Simulation summary

| formula | space group | functional | span between the two doping limits [eV] |
|---|---|---|---|
| NaAlTe2 | #140 | derived from HSE06, and from the study of doping limits (r2SCAN+rVV10, against HSE06's band edges) | 1.72 |